Simulation summary

r²SCAN ΔSCF on r²SCAN+rVV10 geometries gives a surface O atom (bonded to H and 2 Hf; donating an H bond to Br; 0.2 Å below the adsorbate-free surface's top heavy atom) beside reacted HBr (split into Br (on Hf) and H (on O)) on hydroxylated monoclinic HfO2(001), with 7.6 bridging OH per nm² (coverage 0.95 per nm²) (remark: its lab check passed, but had no case like this; other products may be lower) an O 1s binding energy (referenced to the vacuum level of the adsorbate-free surface, calibrated to one measured line) of 536.79 eV, a ΔBE(O 1s) vs. the substrate peak of 1.49 eV, an initial-state term of ΔEB(O 1s) relative to the substrate line of 0.56 eV and a final-state component of the O 1s CLS (referenced to the substrate line) of 0.93 eV.
HSE06 ΔSCF on r²SCAN+rVV10 geometries predicts that a surface O atom (bonded to C and Si, and to Hf of the adsorbate; 0.8 Å below the adsorbate-free surface's top heavy atom) beside intact adsorbed HfCl4 on α-cristobalite SiO₂(101) slab carrying 4.9 OCH₃ per nm² of surface (adsorbed at an areal density of 0.61/nm²) (remark: its lab check passed, but had no case like this) has an O 1s binding energy (referenced to the vacuum level of the adsorbate-free surface, calibrated to one measured line) of 538.07 eV and a ΔBE(O 1s) vs. the substrate peak of 1.27 eV.